orthorhombic Ba2InSbSe5 (Cmc21), +2.25% uniaxial strain parallel to [001] by PBEsol -> maximum first-shell In–neighbour separation r_max 2.670 Å, mean lateral strain ε_lat -0.746 %
triclinic Al2GaInOS5 (P1), (001) biaxial strain, ε = +3% by PBEsol -> maximum first-shell In–neighbour separation r_max 2.744 Å, ε_⊥ (normal to the (001) plane) -1.633 %